Simulation summary

Calculations on BaCaZr2O6 (space group P4/mmm) with SCAN yield a formation energy per atom of -3.6 eV per atom.
Calculations on MgHfFe2Pt2 (space group Imm2) with MACE-MPA-0 (machine-learned potential) yield a G_Hill of 69.61 GPa and a Young's modulus E in the Hill approximation of 184.2 GPa.
Calculations on Hg2Zn3SeTe4 (space group Imm2) (+1.5% biaxial strain in the (001) plane) with PBE yield a calculated band gap E_g of 0.0 eV.
With PBE, we obtain for Sr3VMoO7 (space group I4mm) (remark: doubtful) a largest single-site spin moment (m_max) of 0.935 μB.